DFT results

Calculations on tetragonal Ag₄Cu₃Al [I4/mmm] (uniaxial strain ∥ [001]: +3.6%) with EAM (force field) yield a volume per atom of 15.5 Å³/atom.